DFT results

With r²SCAN+rVV10, we obtain for one N2 molecule in a-HfO$_{2}$ (static geometry at the minimum-energy site of one simulation cell, centre 2.18 Å from the closest atom of the guest-free glass, closest contact N···O = 2.34 Å) (remark: a learned potential made the glass; for the intact gas, which may also react with the glass) a highest harmonic frequency of the guest (host atoms fixed) of 2420 cm-1, a 2nd highest harmonic vibrational wavenumber of the guest in the rigid glass of 370 cm-1, a 3rd largest harmonic wavenumber of the guest species with the host immobilized of 320 cm-1, a 4th highest harmonic frequency from the guest-only partial Hessian of 260 cm-1, a 5th highest harmonic frequency from the guest-only partial Hessian of 210 cm-1 and a 6th highest harmonic frequency from the guest-only partial Hessian of 190 cm-1.
Calculations on Co at the Σ27 (115)[1-10] symmetric tilt grain boundary in fcc Cu (substituting for Cu, 3.01 solute atoms per nm²) with r²SCAN + Landauer transport (remark: this method missed its lab check on pure metals' clean boundaries; may depend on the cell's size; the solute hardly binds there; the solute's site lies off the boundary plane; the functionals differ widely on the added resistance; what a magnetic solute adds depends strongly on the functional; may not be converged; the boundary changed form in its last relaxation) yield a solute contribution to the specific grain boundary resistance of 0.066 fΩ m², an AR of 0.188 fΩ m², a mean electron reflectivity of 17.5 % and a Landauer conductance divided by cross-sectional area of 0.9321 ×10¹⁵ S/m².
With harmonic transition-state theory on RPBE//rev-vdW-DF2, we obtain for the reaction CH2NH2* → CHNH2* + H* on Si-terminated tetragonal WSi2(112) (remark: the surface itself rearranges; the barrier may be too low, as DFT didn't follow the whole path) a log10 k$_{b}$ (s⁻¹ per site, unit coverages) at 300 °C of 5.7.
With PBEsol on HSE06 geometries, we obtain for B on C's site next to interstitial O in 4H-SiC in P63mc (4H polytype, charge 0, spin 1/2, on the hexagonal site of C, about Cs symmetry, nucleus: Si with 1 O at 1.63 Å and 3 C at 1.85 Å, 2.68 Å from the atom with the most spin) (remark: this charge is never the stable one) a site spin magnetisation (Voronoi-cell integration) of 0.018 electrons.
With RPBE//rev-vdW-DF2, we obtain for the H-transfer step from adsorbed NH$_{2}$NH to the Ir(111) surface, NH$_{2}$NH* → NHNH* + H* a forward barrier E$_{a}$,fwd, referenced to the adsorbed reactant of 1.09 eV.
Calculations on the reaction Ru(tmm)(CO)3 → C7H5O3Ru* + H* (by C-H scission; Ru(tmm)(CO)3 = tricarbonyl(trimethylenemethane)ruthenium) at a full inhibitor layer of acetylacetone (enol) (bound by Hacac → C5H7O2* + ½ H2; 2.7 per nm²) on bare cobalt(0001) (1.47 nm² slab cell, gas phase at 10 Pa) with transition-state theory on rev-vdW-DF2//r²SCAN+rVV10 (remark: not checked against measurements; an unconfirmed saddle; the inhibitors move aside, over an unknown barrier; the top may be a constrained point on the way into the layer; with estimated vibrations) yield an Arrhenius activation energy of the surface reaction starting from the adsorbed state at 250 °C of 1.64 eV, a base-10 logarithm of the unimolecular rate constant from the adsorbed state in s⁻¹ at 250 °C of -3.6, a log10 of the reverse rate constant in s⁻¹ at 250 °C of 9.3 and a log10 of the reactive sticking probability at 250 °C of -19.4.
Calculations on H interstitial in low-density amorphous InGaZnO$_{4}$ (5.24 g/cm³) (mean across samples) with HSE06 (relaxed in HSE06) (remark: a learned potential made the glass; not checked against measurements; the RPA puts such levels lower in energy) yield a level depth E$_{C}$ − ε(+1/-1) with each charge at its own most stable site (charge -1 limited to the hydride form) of -0.60 eV.
Calculations on an isolated W adatom on W(110) with RPBE (remark: the same calculation in r2SCAN+rVV10 missed its lab check on barriers) yield an E$_{a}$ for hopping along the fast-diffusion direction of 0.920 eV.